Compound	Space group	Functional	Result	observed
AgBiO$_{6}$Ti$_{2}$	R3	r²SCAN	crystallographic density D$_{x}$ 7.07 g/cm3; energy above the lowest-energy combination of other phases 52 meV per atom; energy of cohesion 5.47 eV atom⁻¹	-
thallium monoselenide	P$\bar{3}$m1	r²SCAN	crystallographic density D$_{x}$ 8.54 g/cm3; energy of cohesion 2.64 eV atom⁻¹; D(E$_{F}$) 0.465 per eV per atom	TlSe (tetragonal, I4/mcm): density 8.15 g/cm³